First-principles data

rMS-RPBEl run on Bi1 Li1 Sr1 (P-6m2) (remark: doubtful: the gap is so narrow that the bands may be inverted) finished: directionally averaged hole effective mass (harmonic mean) = 0.343 m_0
mTASK run on Al1 Cu1 Ga4 Te8 (P-42m) (remark: doubtful) finished: directionally averaged hole effective mass (harmonic mean) = 0.849 m_0
WC run on PbCd3TeSSe2 (Cm) (remark: doubtful) finished: directionally averaged hole effective mass (harmonic mean) = 0.707 m_0
DFT (PBEsol) run on In1 N2 Sc1 (Pmmn) finished: directionally averaged hole effective mass (harmonic mean) = 0.574 m_0, GH = 114.2 GPa, isotropic Young's modulus in the Voigt–Reuss–Hill (VRH) scheme = 286.4 GPa, Hill-averaged Poisson ratio = 0.254, vL (polycrystal) = 7.269 km/s
MS0 run on Al3 As1 In1 Sb3 (R3m) finished: directionally averaged hole effective mass (harmonic mean) = 0.168 m_0
DFT (r2SCAN) run on BaB2SiO6 (R-3) finished: directionally averaged hole effective mass (harmonic mean) = 4.573 m_0
DFT (LDA) run on Na2CaGeCl6 (R3) finished: directionally averaged hole effective mass (harmonic mean) = 3.217 m_0
DFT (PBEsol) run on MgSbSe2Br (C2/m) (remark: doubtful) finished: directionally averaged hole effective mass (harmonic mean) = 1.183 m_0